{"compound": "alpha-ZnP2", "space_group": "P43212", "system": "(103) surface, ending in P over Zn, from the bulk band edges", "method": "hybrid DFT (HSE06)", "CBM depth below vacuum [eV]": 3.73}
{"compound": "monoclinic zirconium chloride", "space_group": "P2/c", "system": "(100) slab, terminated by Cl over Cl and Zr, from the bulk band edges", "method": "r2SCAN+rVV10", "CBM depth below vacuum [eV]": 4.33}
{"compound": "orthorhombic PtGeSe", "space_group": "Pca2₁", "system": "(021) slab, terminated by Se over Pt, Se, half a layer of Ge, Pt and Se, from the bulk band edges", "method": "hybrid DFT (HSE06)", "CBM depth below vacuum [eV]": 4.62}
{"compound": "CaMg3(CO3)4", "space_group": "R32", "system": "(11-23) surface, ending in O over 2 O and C, from the bulk band edges", "method": "DFT (r2SCAN)", "CBM depth below vacuum [eV]": 1.16}
{"compound": "orthorhombic potassium pentachlorooxomolybdate(V)", "space_group": "Pnma", "system": "(011) slab, terminated by KCl over Cl and OCl, from the bulk band edges", "method": "hybrid DFT (HSE06)", "CBM depth below vacuum [eV]": 3.86}
{"compound": "YO(NO3)", "space_group": "Pcca", "system": "(010) surface, ending in O over N, from the bulk band edges", "method": "hybrid DFT (HSE06)", "CBM depth below vacuum [eV]": 4.46}
{"compound": "orthorhombic beryllium ammonium phosphate", "space_group": "Pna2₁", "system": "(100) slab, terminated by half a layer of H over half a layer of N₂H₄O₂, half a layer of H and Be, from the bulk band edges", "method": "hybrid DFT (HSE06)", "CBM depth below vacuum [eV]": -0.33}
{"compound": "InCrO4F", "space_group": "C2/m", "system": "(001) surface, ending in O over Cr, from the bulk band edges", "method": "DFT (r2SCAN)", "CBM depth below vacuum [eV]": 6.31}
{"compound": "tetragonal AlAgGeO₄", "space_group": "I4̄", "system": "(112) slab, terminated by half a layer of O over 2 O and AgAlGe, from the bulk band edges", "method": "DFT (r2SCAN)", "CBM depth below vacuum [eV]": 5.11}
{"compound": "ScAl2F9", "space_group": "P-3m1", "system": "(10-10) surface, ending in half a plane of F over AlF, 2 F and ScF, from the bulk band edges", "method": "hybrid DFT (HSE06)", "CBM depth below vacuum [eV]": 3.21}
{"compound": "monoclinic Sn₂OF₅", "space_group": "C2/m", "system": "(100) slab, terminated by F over F and F, from the bulk band edges", "method": "DFT (r2SCAN)", "CBM depth below vacuum [eV]": 6.00}
{"compound": "FeMo3S4", "space_group": "P-1", "system": "(001) surface, ending in Fe over S, from the bulk band edges", "method": "DFT (r2SCAN)", "CBM depth below vacuum [eV]": 4.70}
{"compound": "monoclinic ZnCdS₂", "space_group": "Cm", "system": "(113̄) slab, terminated by ZnCdS2 over ZnCdS2, from the bulk band edges", "method": "DFT (r2SCAN)", "CBM depth below vacuum [eV]": 4.38}
{"compound": "Cu2InGaTe2Se2", "space_group": "C2", "system": "(11-1) surface, ending in Cu over Te, from the bulk band edges", "method": "r2SCAN+rVV10", "CBM depth below vacuum [eV]": 4.47}
{"compound": "rhombohedral BiSb₃Te₆", "space_group": "R3m", "system": "(0001) slab, terminated by Te over Sb, Te and Bi, from the bulk band edges", "method": "hybrid DFT (HSE06)", "CBM depth below vacuum [eV]": 4.26}
{"compound": "cubic AlIn₃P₄", "space_group": "P4̄3m", "system": "(210) slab, terminated by P over 2 In, from the bulk band edges", "method": "DFT (r2SCAN)", "CBM depth below vacuum [eV]": 3.33}